Task: estimate the r²SCAN+U result for NiLi2IO6 (No. 1) (remark: the magnetic order is undecided).
Answer: magnetization M 0.10 μB/atom

Task: estimate the r²SCAN+U result for Fe3O10S2 (No. 2).
Answer: magnetization M 0.27 μB/atom

Task: estimate the DFT (r2SCAN) result for CuBF6 (No. 12).
Answer: magnetization M 0.00 μB/atom

Q: What does r²SCAN+rVV10 give for rubidium scandium chloride (Rb2ScCl5) (No. 123)?
A: The magnetization M is 0.00 μB/atom.